Simulation summary

C5H6ClNO4S2 (No. 14)
functional: r2SCAN+rVV10
n(N 2p) per atom summed over filled states: 3.8
occupied N 2p band centre relative to the VBM: -5.66 eV
n(S 3p) per atom summed over filled states: 3.8
occupied S 3p band centre relative to the VBM: -2.28 eV
n(Cl 3p) per atom summed over filled states: 5.1
occupied Cl 3p band centre relative to the VBM: -2.34 eV

ZrCoTlSe3 (No. 11)
functional: r2SCAN+rVV10
n(Se 4p) per atom summed over filled states: 4.6
occupied Se 4p band centre relative to the VBM: -3.31 eV

AuPd4Sr2Ge3 (No. 115)
functional: DFT-r2SCAN
n(Ge 4p) per atom summed over filled states: 3.0
DOS-weighted average of E − EF over occupied Ge 4p states: -3.05 eV

K2ZnCr4O14·2H2O (P-1)
functional: DFT-r2SCAN
n(K 3p) per atom summed over filled states: 6.0
occupied K 3p band centre relative to the VBM: -10.54 eV
n(Zn 3d) per atom summed over filled states: 9.9
occupied Zn 3d band centre relative to the VBM: -3.64 eV
n(Cr 3d) per atom summed over filled states: 3.9
occupied Cr 3d band centre relative to the VBM: -3.51 eV

Sn5Ni3Y2 (No. 36)
functional: DFT-r2SCAN
n(Sn 5p) per atom summed over filled states: 2.8
DOS-weighted average of E − EF over occupied Sn 5p states: -3.71 eV

MgAgTlF6 (No. 102)
functional: DFT-r2SCAN
n(F 2p) per atom summed over filled states: 5.7
occupied F 2p band centre relative to the VBM: -4.16 eV

HgGeI2 (No. 160)
functional: r2SCAN+rVV10
n(Hg 5d) per atom summed over filled states: 10
occupied Hg 5d band centre relative to the VBM: -4.79 eV
n(Ge 4s) per atom summed over filled states: 2.0
occupied Ge 4s band centre relative to the VBM: -6.86 eV
n(Ge 4p) per atom summed over filled states: 1.9
n(I 5p) per atom summed over filled states: 5.1

V2MnAgO7 (No. 5)
functional: r2SCAN+U
n(O 2p) per atom summed over filled states: 4.8
occupied O 2p band centre relative to the VBM: -3.74 eV

VHfTe4 (No. 10)
functional: r2SCAN+rVV10
n(Hf 5d) per atom summed over filled states: 2.9
n(V 3d) per atom summed over filled states: 3.8
DOS-weighted average of E − EF over occupied V 3d states: -1.60 eV
n(Te 5s) per atom summed over filled states: 1.8
DOS-weighted average of E − EF over occupied Te 5s states: -10.92 eV
n(Te 5p) per atom summed over filled states: 4.3

YRb3As2S8 (No. 4)
functional: r2SCAN+rVV10
n(Rb 4p) per atom summed over filled states: 6.0
occupied Rb 4p band centre relative to the VBM: -10.01 eV
n(Y 4d) per atom summed over filled states: 1.7
n(As 4s) per atom summed over filled states: 1.4
occupied As 4s band centre relative to the VBM: -12.93 eV
n(As 4p) per atom summed over filled states: 2.8

Co2OF3 (No. 12)
functional: r2SCAN+U
n(Co 3d) per atom summed over filled states: 7.0
occupied Co 3d band centre relative to the VBM: -3.60 eV
n(O 2p) per atom summed over filled states: 5.1
occupied O 2p band centre relative to the VBM: -2.87 eV
n(F 2p) per atom summed over filled states: 5.7
occupied F 2p band centre relative to the VBM: -4.56 eV

Ga2Au2AgSr (No. 164)
functional: DFT-r2SCAN
n(Ag 4d) per atom summed over filled states: 9.8
DOS-weighted average of E − EF over occupied Ag 4d states: -4.92 eV
n(Au 5d) per atom summed over filled states: 9.6
DOS-weighted average of E − EF over occupied Au 5d states: -5.01 eV
n(Ga 4s) per atom summed over filled states: 1.5
DOS-weighted average of E − EF over occupied Ga 4s states: -6.34 eV